DFT results

Calculations on ordered In$_{0.25}$Ga$_{0.75}$P (I-42m, no. 121) (at the lattice parameters of InGa$_{3}$As$_{4}$) with r2SCAN meta-GGA yield an avg. NN distance r$_{NN}$ of 2.478 Å and a mean distance d$_{avg}$ of the 4 nearest atoms from the P site of 2.504 Å.
Calculations on platinum (Pt) (Fm-3m, no. 225) (biaxially strained by -1.5% in the (001) plane) with DFT (PBE) yield a density of states N(E) averaged over approximately E$_{F}$ ± 0.2 eV of 1.849 states/eV per atom, an average Fermi velocity of 4.079 10⁵ m/s, an intraband plasma frequency ω$_{p}$ (isotropic average) of 8.639 eV, a bare in-plane plasma frequency ω$_{p}$,ab of 8.667 eV, a c-axis Drude plasma frequency of 8.582 eV and a ρ × λ (directional average) of 3.576 10⁻¹⁶ Ω m². As measured, unstrained Pt (Fm-3m) has a plasma energy of 5.1 eV. As measured, unstrained Pt (fcc, Fm-3m) has a plasma energy of 5.15 eV (optical).